First-principles data

crystal & system & functional & r$_{min}$(C–N bond) [angstrom] & longest C-N bond [angstrom] & N-H bond distance [angstrom] & r$_{min}$(C–H bond) [angstrom] & longest C-H bond [angstrom] & R_C–C [angstrom] \\
\hline
gaseous H2NCH2CH2NH2 & name: ethylenediamine & ωB97X-D3(BJ) & 1.459 & 1.466 & 1.013 & 1.093 & 1.104 & 1.521 \\